Computed values

[PBE] TiS, (10-10) thin film, t ≈ 8 Å, outermost S atoms replaced with Te: total magnetic moment per atom = 0.3 Bohr magnetons per atom
[rev-vdW-DF2] GaCCl (space group P-3m1, trigonal), neutral Cl on the C site (ClC), periodic cell with 24 atoms: avg. 1NN radial relaxation around the defect (+ outward, − inward) = 0.480 angstrom, maximum atomic displacement in the host lattice = 0.480 angstrom
[LDA] corundum-type In2O3(0001) surface, 9.7 Å thin film: CBM depth below vacuum = 5.6 eV [observed: In2O3 (Ia-3): electron affinity 4.5 eV]
[PET-MAD-S 1.6 (machine-learned potential)] Hf2TiN3 (space group Immm): mixing enthalpy with respect to Fm-3m HfN and Fm-3m TiN = 3.000 meV/atom